r2SCAN run on TiN(001)/monoclinic ZrO₂(010)/TiN(001) capacitor with excess oxygen (5.5 atoms/nm²), O atom (bonded to 1 Al at 1.71 Å and 2 Zr at 1.99 to 2.74 Å; bonded to the added Al; 2.1 Å into the monoclinic ZrO2(010) from the electrode's outer plane) at Al on Ti's site (1.0 Å outside the electrode's outer plane) in a stack (remark: one small model of the interface; atoms move off their sites) finished: Bader charge of O (ground state) = -1.50 e, gain of electrons on the atom with a core hole (in the bands within about 1 eV of the Fermi level) = 0.00
r2SCAN+rVV10 run on AsH₃ adsorbate on a substrate-free WSe₂ monolayer, coverage 0.66 per nm², intact finished: shortest nonbonded distance from adsorbate As to surface Se = 3.63 Å, largest change in As-H bond length on adsorption = 0.003 Å
r2SCAN ΔSCF run on non-crystalline In–Ga–Zn oxide with [In]:[Ga]:[Zn] = 5:1:3, In atom (neighbours O at 2.06, 2.09, 2.15 and 2.19 Å; H at 1.84 Å; nearest metal Zn at 3.15 Å; 1.84 Å from the defect) at an O vacancy holding two H (charge 0; as two H on metals; the missing O was bonded to 2 In and 2 Zn; nearest metals In at 2.1 Å, Zn at 2.3 Å, In at 2.4 Å, Zn at 2.6 Å and Zn at 3.7 Å) (remark: not checked against measurements; a learned potential made the glass) finished: core-level In 3d binding-energy shift (relative to its element's mean in the defect-free film) = -0.13 eV
DD-r2SCAN run on aluminum nitride AlN, Sc atom occupying an Al lattice site next to an Al-site vacancy, net spin 3 μB at charge 0 and 2 μB at charge -1 (remark: the spin is unsure) finished: mass-weighted displacement ΔQ between the charge states (0/-1) = 1.78 amu^½ Å, largest displacement of an atom between the charge states (0/-1) = 0.17 Å
r2SCAN run on Be-substituted cubic BN (F-43m) ([Be] = 1.3×10²¹ cm⁻³, 1.56% of B sites), periodic array of neutral dopants, at the undoped r2SCAN lattice, no spin-orbit coupling (remark: the same calculation in HSE06 missed its lab check) finished: optical effective mass of the holes = 0.766 m_e, unscreened plasma energy = 1.55 eV
r2SCAN+rVV10 run on SiH2(NEt2)2 adsorbed on bare β-Ga2O3(010), coverage 0.49 per nm², intact (remark: not checked against measurements; partly dissociated, with a bond stretched by over 18%; the surface is metastable, as it has a lower form; at best metastable, as a reacted form is lower in r2SCAN+rVV10) finished: adsorption energy (negative if bound) = -3.07 eV
optB88-vdW//rev-vdW-DF2 run on atomic Al adsorbed on Al/Rh-terminated RhAl(110) precovered with 4.9 AlCl per nm², 1.01 nm² cell (remark: the same calculation in rev-vdW-DF2 missed its lab check on clean surfaces) finished: formation energy (against Al(s)) = -0.22 eV, change in adsorption energy from the clean surface (positive if weaker) = 0.43 eV
PBEsol on r2SCAN+rVV10 geometries run on a free-standing (010) film of 6 cation layers cut from polar orthorhombic (Pca21) ZrO2, polar axis c, 2×1 cell, bare, doped with 2 N for O and 1 O vacancy per 54 Å² cell, dopants in the middle layers (remark: not checked against measurements; includes a rearrangement of a face) finished: solution energy (taking up NH3 and giving off H2O) = 2.371 eV per N, magnitude of the change on doping in the vacuum-level step = 0.00 eV